First-principles data

MnFeAl2, (110) film, about 8 Å thick, with Ru for the outermost Fe by HSE06 hybrid DFT -> computed band gap E_g 0.00 eV
Co3NiSi8 (space group P4/mmm) by r2SCAN meta-GGA -> lattice parameter along the a axis 3.762 Å, lattice constant c 10.66 Å
orthorhombic NbIr (space group #51), gold at the niobium position (Au_Nb) (site 2 of 2), 1 in 12 by AM05 (remark: doubtful: it includes the strain energy of another functional's geometry) -> substitutional energy 1.10 eV
monoclinic CdGePAs (010) surface (space group #9), 8.2 Å film by HSEsol -> computed smallest direct gap 1.432 eV
cubic Ta3Cu (space group #223), zirconium at the tantalum position (Zr_Ta), 1 in 24 by HSE06 hybrid DFT -> substitutional energy -0.08 eV
Ti3AlC (space group Cmcm), N substituting for C, 1 in 6 by DFT-LDA (remark: doubtful: it includes the strain energy of another functional's geometry) -> substitutional energy -3.14 eV
NbPt3, (100) slab, about 9 Å thick, with Au for the outermost Pt by HSE06 hybrid DFT -> computed band gap E_g 0.00 eV
TiPdP (space group Pnma), (001) surface, 3.6 Å film by HSE12s -> work function 3.26 eV
RaPbTeO6 (space group P312) by PET-MAD-S 1.6 (machine-learned potential) -> C44 40.40 GPa, Poisson's ratio (Voigt–Reuss–Hill average) 0.290, longitudinal wave speed c_L in a polycrystal 4.224 km/s, v_t (polycrystal) 2.298 km/s, θ_D from elastic constants 295.4 K
rhombohedral Na3AsSe3 (space group #161), germanium at the arsenic position (Ge_As), 1 in 4 by DFT (PBEsol) -> net magnetic moment of the simulation cell (spin only) 0.998 μ_B, maximum spin magnetic moment on a single atom 0.204 μ_B
orthorhombic Hf2Al5Ga (space group #21) by HSEsol (remark: doubtful: it includes the strain energy of another functional's geometry) -> alloy formation enthalpy from the I4/mmm parent compounds HfGa3 and HfAl3 2.054 meV/atom
orthorhombic La2LuNbO7 (space group #40) by DFT (PBEsol) -> directionally averaged hole effective mass (harmonic mean) 1.516 m_0
tetragonal BeOsSi (110) surface (space group #107), 10.5 Å film by TPSS (remark: doubtful: it includes the strain energy of another functional's geometry) -> surface energy γ 2.41 J/m2
Sn3Te4 (space group R-3m), neutral Te interstitial, 28-atom cell by vdW-DF2 -> electronic DOS in a window of about ±0.4 eV centered on the Fermi energy 0.548 states/eV per atom
baryte (BaSO4), neutral sulfur vacancy (V_S), 48-atom cell by r2SCAN meta-GGA -> average displacement of first-nearest-neighbor atoms away from the defect site -0.208 Å, maximum atomic displacement in the host lattice 0.265 Å
tetragonal RuNi6Zn (space group #123), neutral nickel vacancy (V_Ni) (next to 8 Ni and 4 Zn), 32-atom cell by DFT (PBEsol) -> electronic DOS in a window of about ±0.4 eV centered on the Fermi energy 1.389 states/eV per atom
MgRh3In2 (space group P-3m1) by DFT (PBEsol) -> atomic volume 15.7 Å^3/atom
RbKC2 (space group Pnma) by HSE06 hybrid DFT -> computed smallest direct gap 5.063 eV
Hf3PtS8, atomically thin sheet by r2SCAN meta-GGA -> E_vac − E_VBM 6.56 eV
orthorhombic Cd3Zn2SeTe4 (space group #22), antimony at the tellurium position (Sb_Te) (next to 2 Cd and 2 Zn), 1 in 12 by r²SCAN+SOC (remark: doubtful: it includes the strain energy of another functional's geometry) -> substitutional energy 1.66 eV
GaSe, sulfur at the selenium position (S_Se) (site 1 of 3) in a sheet, 1 in 18 by HSE06 hybrid DFT -> computed max. energy gap near E_F 2.778 eV, computed E_LUMO − E_HOMO 2.778 eV
Pt3Ni4 (space group Immm) by OFR2 (remark: doubtful: it includes the strain energy of another functional's geometry) -> ΔH_f -0.08 eV per atom
orthorhombic LiAgCu4Ga2S8 (space group #38) by PET-OMat-S (machine-learned potential) -> bulk modulus B 66 GPa
Ga3NPAs (space group P3m1), neutral H interstitial, 48-atom cell by r²SCAN+D3(BJ)-ATM (remark: doubtful: the moment doesn't fit the electron count, so bands are partly filled on this k-mesh) -> net magnetic moment of the simulation cell (spin only) 0.556 μ_B, maximum spin magnetic moment on a single atom 0.037 μ_B
tetragonal LaCu2O4 (space group #88) by MACE-MPA-0 (machine-learned potential) -> C44 46.78 GPa, Poisson's ratio (Voigt–Reuss–Hill average) 0.350, longitudinal wave speed c_L in a polycrystal 5.547 km/s, v_t (polycrystal) 2.664 km/s, θ_D from elastic constants 386.4 K
trigonal PdNiAgIn2 (space group #156), gold at the palladium position (Au_Pd) (next to 6 Ag, 2 In and 3 Ni), 1 in 6 by BEEF-vdW -> electronic DOS in a window of about ±0.4 eV centered on the Fermi energy 0.472 states/eV per atom
NbIrNi4 (space group F-43m), neutral Ni-on-Ir antisite, 24-atom cell by HISS -> electronic DOS in a window of about ±0.4 eV centered on the Fermi energy 0.538 states/eV per atom
RuPt (space group P4/nmm), (110) surface, 3.8 Å film by PBEsol+DMFT -> highest long-lived on-site d-electron moment in the paramagnetic (PM) phase 0.352 μ_B, maximum instantaneous local moment of a d shell 1.663 μ_B, QP mass enhancement 1.280
cubic MnZnGa4O8 (space group #216) by PBEsol+DMFT -> highest long-lived on-site d-electron moment in the paramagnetic (PM) phase 4.836 μ_B, maximum instantaneous local moment of a d shell 4.852 μ_B
La4SnSe3 (space group I4/mmm) by r2SCAN meta-GGA -> computed band gap E_g 0.00 eV
TaMo10 (space group C2/m) by HSE06 hybrid DFT (remark: doubtful: it includes the strain energy of another functional's geometry) -> ΔH_f -0.05 eV per atom
monoclinic Ta2NbW2Mo4 (100) surface (space group #12), 6.4 Å film by r2SCAN meta-GGA -> electronic DOS in a window of about ±0.2 eV centered on the Fermi energy 0.889 states/eV per atom